DFT results

compound & functional & remark & adatom energy at the step bottom relative to the terrace [eV] \\
\hline
single Rh adatom at a triangular-microfacet step edge (B step) on the (0001) face of Hf & RPBE & - & -0.391 \\
single Mg adatom at a type-A step edge (square microfacet) of Zn(0001) & RPBE & - & -0.756 \\
single Fe adatom at a type-A step edge (square microfacet) of Au(111) & PBEsol & the adatom is metastable, as it's lower once it enters or rearranges the surface & -0.958 \\
single Ni adatom at a type-A step edge (square microfacet) of Os(0001) & r2SCAN+rVV10 & - & -1.102 \\
single Zr adatom at a type-A step edge (square microfacet) of Pt(111) & PBEsol & the adatom is metastable, as it's lower once it enters or rearranges the surface & -1.486 \\
single Cr adatom at a triangular-microfacet step edge (B step) on the (111) face of Ir & RPBE & - & -0.610 \\
single W adatom at a type-A step edge (square microfacet) of Ag(111) & r2SCAN+rVV10 & the adatom is metastable, as it's lower once it enters or rearranges the surface & -0.900 \\
a single Ru adatom at an A step (with a square microfacet), with Ni in every third site of its edge, of Ru(0001) & r2SCAN+rVV10 & functionals disagree on its spin; the slab's magnetism may be an artefact; the added element's arrangement is assumed & -1.052 \\
single Nb adatom at a triangular-microfacet step edge (B step) on the (111) face of Pd & r2SCAN+rVV10 & the adatom is metastable, as it's lower once it enters or rearranges the surface; the slab's magnetism may be an artefact & -1.547 \\
single Ir adatom at a triangular-microfacet step edge (B step) on the (111) face of Al & r2SCAN+rVV10 & the adatom is metastable, as it's lower once it enters or rearranges the surface & -1.543 \\
a single In adatom at an A step (with a square microfacet) of Re(0001) & RPBE & - & -0.570 \\
a single Ni adatom at a close-packed step of Ta(110) & PBEsol & - & -0.524 \\
stepped Rh(100) surface with a single Au adatom at a close-packed step & RPBE & - & -0.146 \\
stepped V(110) surface with a single Ir adatom at a close-packed step & RPBE & - & -0.489 \\
stepped Cu(100) surface with a single Bi adatom at a close-packed step & RPBE & - & -0.251 \\
stepped Nb(110) surface with a single Sn adatom at a close-packed step & r2SCAN+rVV10 & the program warned about an electronic state; the slab's magnetism may be an artefact & -1.144 \\
stepped Mo(110) surface with a single Fe adatom at a close-packed step & RPBE & - & -0.466 \\